Computed values

Ba11SnSiAs8 (Iba2) by r2SCAN+rVV10 -> volume per atom 34 Å3/atom
Ti4SbN4 (I4/mmm) by r²SCAN -> ρ 5.67 g cm⁻³, ΔE vs. competing phases 104 meV atom⁻¹, cohesive energy 6.11 eV/atom, electronic density of states at the Fermi level N(EF) 0.42 per eV per atom
Tc4Os4CN (P-6m2) by PBEsol -> net spin moment 0.0 μB/atom
Zr4TiO5 (P31m) by r2SCAN+U -> net spin moment 0.0 μB/atom
LaBi3Ge3Se9S3 (Cc), temperature: 300 by Boltzmann equation in PET-MAD, on a structure that the potential relaxed and DFT didn't -> fractional contribution of the wave-like channel to κph at T = 300 K from the BTE using a machine-learning potential (MLP) 40.70 %, τ_4ph⁻¹/τ_tot⁻¹ for heat-carrying phonons at T = 300 K (machine-learned potential, Boltzmann equation) 8.5 %, Λ50 at 300 K (phonon BTE, MLIP) 23.7 nm, BTE-calculated a-axis lattice thermal conductivity κL at T = 300 K using a machine learning potential (MLP) 0.31 W/m-K, bb component of the lattice thermal conductivity tensor at 300 K (BTE with MLIP force constants) 0.36 W/m-K, lattice thermal conductivity along [001] at 300 K obtained by solving the BTE with MLIP force constants 0.37 W/m-K
MnTi2O5 (P-1) by Meep, on r2SCAN+U with the gap of HSE06 -> extinction ratio of the wire-grid polariser at a wavelength of 193 nm 44.3 dB, wire-grid polarizer transmittance at 193 nm 27 %
Co3GeSi5 (P3m1) by PBEsol -> ΔHf -0.5 eV/atom
PdHfO4 (Imma) by r²SCAN -> volume per atom 11 Å3/atom
ScHf3N4 (Pm-3m) by r²SCAN -> ρ 11.53 g cm⁻³, ΔE vs. competing phases 12 meV atom⁻¹, electronic density of states at the Fermi level N(EF) 0.25 per eV per atom
Pt2Cu5Ge (Pbam) by r²SCAN -> bulk modulus B0 182 GPa
Be12AlB6 (C2/m) by r²SCAN -> polarised reflectance contrast ΔR at 633 nm 3 points, color coordinate difference a* − b* -98
Ca6GeO8 (Fm-3m) by HSE06 -> calculated Eg 4.4 eV
LiTmMgS3 (Imm2) by HSE06 (remark: 4f levels left out) -> calculated Eg 3.1 eV
AgCuAl2S4 (I-42m) by Boltzmann equation in r2SCAN -> Wigner coherence term as a fraction of the total lattice thermal conductivity at 300 K (r2SCAN, Boltzmann transport) 4.46 %, lattice thermal conductivity anisotropy ratio κ_max/κ_min at 300 K (BTE, r2SCAN) 2.09, lowest directional κL at 300 K (r2SCAN, phonon BTE) 1.99 W/m-K, ⟨Γ/ω⟩ (phonon BTE, r2SCAN, 300 K) 3.33 %, r2SCAN direction-averaged lattice thermal conductivity κL at 300 K 3.4 W/m-K
TaP (tantalum phosphide) (I41md), (105) facet by r²SCAN -> specific surface energy 2.6 J m-2
Nb4VBe2Si (I4/mcm) by r²SCAN -> ρ 6.72 g cm⁻³, cohesive energy 5.70 eV/atom, electronic density of states at the Fermi level N(EF) 0.733 per eV per atom